Simulation summary

When BaGeAs<sub>2</sub>O<sub>8</sub> (C2/m) (biaxially strained by +1.6% in the (001) plane, cell otherwise fixed) is calculated with HSE06+BSE, the binding energy of the first direct exciton is 0.764 eV, the lowest dipole-allowed exciton energy is 4.137 eV, the 589 nm reflectivity is 9.374 % and the refractive index at a wavelength of 589 nm is 1.883.

We ran G0W0+BSE on C<sub>2</sub>H<sub>12</sub>B<sub>2</sub>N<sub>2</sub> (P2<sub>1</sub>/c) and found that its binding energy of the first direct exciton is 1.331 eV, its lowest dipole-allowed exciton energy is 8.102 eV and its index of refraction n at a wavelength of 589 nm accounting for electron-hole attraction is 1.641.

We ran G0W0+BSE on Hf<sub>2</sub>ZrTiO<sub>8</sub> (C2/m) (under biaxial strain of +1% in the (001) plane) and found that its binding energy of the first direct exciton is 0.591 eV and its index of refraction n at a wavelength of 589 nm accounting for electron-hole attraction is 2.177.

When RbGeBiI<sub>6</sub> (P312) is calculated with HSE06+BSE, the binding energy of the first direct exciton is 0.713 eV and the lowest dipole-allowed exciton energy is 2.542 eV.